First-principles data

monoclinic Bi₃InSe₆ (space group No. 11), substitutional Cd on the Bi site (site 1 of 3), 16.7% Cd doping; TASK (remark: doubtful); net magnetic moment of the simulation cell (spin only) 0.397 Bohr magnetons; highest spin moment of any atom 0.108 Bohr magnetons
tetragonal V₃Mo₂Rh (space group No. 123); HISS; electronic DOS in a window of about ±0.2 eV centered on the Fermi energy 0.456 states/eV per atom
trigonal Co₂NiGa₃ (space group No. 164), (10-10) face, 10.5 Å thick film; HSE06; total magnetic moment per atom 0.48 μB/atom
monoclinic ordered WVS₂.₅Te₁.₅ (space group No. 6); SCAN+rVV10; calculated band gap Eg 0.00 eV